DFT results

Q: What does PBEsol give for an ultrathin sheet of Sb2AsPO8?
A: The mixing energy relative to isostructural SbAsO4 and SbPO4 sheets is 6.250 meV atom⁻¹.